Calculated properties

Crystal	Symmetry	System	Theory	Remark	Surface energy [J m-2]
InGaS2	C2/c	(100) surface, 11.7 Å film	r²SCAN	-	0.1
hexagonal Fe3VTa2(10-10)	P63/mmc, no. 194	12.6 Å thick	PBEsol	-	3.4
rhombohedral SnCd4S4Se(11-20)	R3m, no. 160	3.9 Å thick	PET-OMat-S (machine-learned potential)	-	0.1
BaMg2AgSi	I4mm	(100) surface, 9.1 Å film	vdW-DF2	doubtful: it includes the strain energy of another functional's geometry	0.7
tetragonal NbZrN(100)	P4/nmm, no. 129	8.2 Å thick	r2SCAN+rVV10	-	2.7
orthorhombic AlZn2Cu(100)	Pmmn, no. 59	8.6 Å thick	LDA	doubtful: it includes the strain energy of another functional's geometry	1.4
hexagonal RuY3Ba(10-10)	P63/mmc, no. 194	20.2 Å thick	r²SCAN	-	0.6
monoclinic SnIn2Au3(010)	P21/m, no. 11	5.8 Å thick	rev-vdW-DF2	doubtful: it includes the strain energy of another functional's geometry	0.7